Computed values

crystal, space group, case, functional, remark, result
Cu2PSe4, I-42m, "(100) surface, ending in 2 Se over Cu2P", r²SCAN, -, electron work function 5.59 eV
tetragonal Ir5 Sn7, I4mm, "(110) face, outermost layer half a layer of Sn, subsurface Sn", r²SCAN, -, electron work function 4.44 eV
orthorhombic Al1 O3 Y1, Pnma, "O vacancy (VO), 4c lattice site at (0.48, 0.25, 0.58) in reduced coordinates", HSE06, further charges may be stable, "zero-phonon energy for electron capture at a centre of charge +2 3.94 eV; structural relaxation energy after a defect of charge +2 captures an electron 1.27 eV; average phonon energy for electron capture in charge state +2 64 meV; HR factor S, lower limit (e⁻ capture, charge state +2) 19.8; classical electron capture barrier ΔEb (initial charge +2) 1.40 eV; peak emission energy Eem for electron capture at charge +2 (if radiative) 2.67 eV"
orthorhombic Li2 O2 Pd1, Immm, substitutional N impurity at the O site (NO), HSE06, -, (0/+1) charge transition level above the VBM 0.03 eV; (0/+1) charge transition level below the CBM 3.17 eV; (-1/0) charge transition level above the VBM 2.08 eV; (-1/0) charge transition level below the CBM 1.11 eV
GaAl3Sb4, P-43m, Ga vacancy, r²SCAN+rVV10 with HSE06 band edges, further charges may be stable, unpaired-spin count for q = +3 0.00; unpaired-spin count for q = 0 1; unpaired-spin count for q = -1 2; unpaired-spin count for q = -2 1; unpaired-spin count for q = -3 0.00
orthorhombic Be1 Hg1 Se2, Pna2_1, substitutional Pm impurity at the Hg site (PmHg), HSE06, 4f levels left out, (0/+1) charge transition level above the VBM 1.91 eV; (0/+1) charge transition level below the CBM 0.01 eV
AgTaO3, P4/mbm, "(101) surface, ending in O over AgTaO", r²SCAN, -, E_surf 0.87 J/m²
orthorhombic As2 O6 S1, P2_12_12, substitutional Al impurity at the As site (AlAs), r²SCAN+rVV10 with HSE06 band edges, further charges may be stable, "zero-phonon line for hole capture in charge state -1 3.72 eV; dFC (hole capture, initial charge state -1) 1.60 eV; average phonon energy for hole capture in charge state -1 53 meV; classical activation barrier to radiationless hole capture at a centre of charge -1 0.70 eV; peak photon energy emitted if hole capture by the -1 charge state is radiative 2.12 eV; 300 K emission peak width (FWHM) for capture of a VBM hole by the -1 charge state 0.78 eV"
orthorhombic Fe1 Ge1 Nb1, Amm2, "(010) face, outermost layer half a layer of Fe, subsurface Fe1 Ge1 Nb1", r²SCAN, -, electron work function 4.40 eV
tetragonal SrWO4, -, substitutional Li impurity at the Sr site (LiSr), HSE06, -, (-1/+1) charge transition level above the VBM 1.03 eV; (-1/+1) charge transition level below the CBM 5.01 eV
C10H20CaN2O8S2, P-1, "(011) surface, ending in O over 2 H", r²SCAN+rVV10, -, calculated surface bandgap Eg 5.07 eV
BaCrF5, P212121, "(001) surface, ending in 2 F over BaF", r²SCAN+U, -, local moment on the chromium atoms nearest the surface 2.37 μ_B